Calculated properties

According to r2SCAN, Ti5Mn2Ga [I4/mmm] has a wavelength of the dip in R(λ) of 430 nm and a reflectivity at the dip wavelength of 52 %.